Simulation summary

At the PET-OMAD-S (machine-learned potential) level, Au2TlSb (R-3m, No. 166) (remark: without LO-TO splitting) shows a highest optical phonon frequency at Γ of 109 cm^-1.
According to GGA-PBEsol, Cs2ZnSnTe4 (I-42m) has a cell volume per atom of 36.7 Å³/atom.
According to GGA-PBEsol, ordered Hf0.5Ti0.5Ni3 (P-6m2, No. 187) has a min. optical phonon freq. at Γ (imag. as negative) of 120.8 cm^-1, an ab-plane electron-phonon resistivity at 300 K of 24.84 μΩ·cm, a phonon contribution to the c-axis resistivity at 300 K of 17.32 μΩ·cm, an electron-phonon mass enhancement parameter λ of 0.129 and an average distance an electron travels between collisions at 300 K of 39.95 nm.
At the GGA-PBEsol level, AlRuNb (Cmcm, No. 63) (lattice fixed to that of ZrRuAl) shows a room-temperature resistivity of 69.4 μΩ·cm.
According to r²SCAN+D3(BJ), Au2HPS4 (P1) (+3% biaxial strain in the (001) plane) has a cell volume per atom of 22.0 Å³/atom.
According to LDA, PtCo3Si4 (R3, No. 146) has a cell volume per atom of 11.3 Å³/atom.
At the HSE06 level, CuAu2SrGe (Imm2, No. 44) shows a cell volume per atom of 21.3 Å³/atom.
According to HISS, stannite Cu2ZnGeS4 (I-42m) (+2.4% uniaxial strain along [001]) has a min. optical phonon freq. at Γ (imag. as negative) of 86.77 cm^-1.
At the PET-MAD-S 1.6 (machine-learned potential) level, Ti2WC3 (Cm, No. 8) shows a ΔH_f of -0.37 eV atom⁻¹.
According to rVV10, W2O3 (P63/mmc) has a min. optical phonon freq. at Γ (imag. as negative) of -373.8 cm^-1.
At the PET-OMat-S (machine-learned potential) level, ZnMg2O3 (P4/nmm, No. 129) (uniaxial strain ∥ [100]: +1.5%) shows a lattice thermal conductivity (κ_xx + κ_yy + κ_zz)/3 at 300 K of 8.173 W/(m·K), a basal-plane (⊥ c) lattice thermal conductivity at T = 300 K of 8.983 W/(m·K), a c-axis lattice thermal conductivity at 300 K of 6.552 W/(m·K) and an orientation-averaged phonon thermal conductivity at 300 K for isotopically pure material of 8.322 W/(m·K).
At the GGA-PBEsol level, Zn2Cd2LaBa (P-3m1, No. 164) shows a calculated E_gap of 0.00 eV.
At the r²SCAN level, ordered Sn0.5Si0.5O2 (Cmmm, No. 65) ([001]–[010] shear strain: +4.5%) shows an energy relative to the unstrained structure of 5.341 meV atom⁻¹ and a tangential stress of 3.845 GPa.
According to PET-OMAD-S (machine-learned potential), tetragonal InAgS2 has an elastic constant C44 of 22.07 GPa, a Γ-point frequency of the computational cell's topmost phonon branch of 311.5 cm^-1, a Poisson's ratio (Hill) of 0.384, a v_L (polycrystal) of 4.030 km s⁻¹, a shear sound speed (polycrystalline) of 1.749 km s⁻¹ and a θ_D^el of 204.3 K. Measurements on it find a Debye temperature of 201 K (chalcopyrite).
At the LDA level, FrRb2Ag3Bi2 (R-3m) shows a calculated smallest valence-to-conduction band gap at the same k-point of 1.155 eV.
At the HSE06 level, Ga4In2NP4As (P1, No. 1) shows a cell volume per atom of 20.6 Å³/atom.